Simulation summary

NH₂ on (010)-oriented ScSi with a mixed Sc/Si terminating layer (crystal axes chosen so that c < a < b); rev-vdW-DF2 (remark: this method missed its lab check); formation energy (against NH3(g) and H2(g)): -1.39 eV
CHOH adsorbed on Ru(0001) precovered with 11.8 F per nm², 1.02 nm² cell; RPBE//rev-vdW-DF2 (remark: the same calculation in rev-vdW-DF2 missed its lab check on clean surfaces); formation energy (against CH4(g), H2O(g) and H2(g)): 2.35 eV